Task: estimate the PET-MAD-S 1.6+D3(BJ) (machine-learned potential) result for Cd1 Sb2 Sn1 [I4̄2d] (+1.2% isotropic strain within the (100) plane) (remark: without LO-TO splitting).
Answer: highest phonon wavenumber at q = 0 (without LO–TO splitting) 184 1/cm

Task: estimate the r2SCAN+D3(BJ) result for Ac1 Li2 Na1 P2 [P3̄m1] (remark: without LO-TO splitting).
Answer: highest phonon wavenumber at q = 0 (without LO–TO splitting) 380 1/cm

Q: What does SevenNet-0 (machine-learned potential) give for Nb2VAu [Ama2] (remark: without LO-TO splitting)?
A: The highest phonon wavenumber at q = 0 (without LO–TO splitting) is 204 1/cm.

Q: What does r²SCAN give for B2NP [P3m1] (remark: without LO-TO splitting)?
A: The highest phonon wavenumber at q = 0 (without LO–TO splitting) is 970 1/cm.

Task: estimate the r²SCAN result for Au1 Pd1 Zn1 [Cm] (-1.5% isotropic strain within the (001) plane) (remark: without LO-TO splitting).
Answer: highest phonon wavenumber at q = 0 (without LO–TO splitting) 195 1/cm

Q: What does PBEsol give for Hf2 N4 Nb1 Ta1 [P3m1] (remark: without LO-TO splitting)?
A: The highest phonon wavenumber at q = 0 (without LO–TO splitting) is 658 1/cm.

Q: What does SevenNet-0 (machine-learned potential) give for L12 Ni3Fe [Pm-3m] (-1% uniaxial strain along [110]) (remark: without LO-TO splitting)?
A: The highest phonon wavenumber at q = 0 (without LO–TO splitting) is 296 1/cm.

Task: estimate the PBEsol result for N3 Sc4 [I4/mmm] (remark: without LO-TO splitting).
Answer: highest phonon wavenumber at q = 0 (without LO–TO splitting) 572 1/cm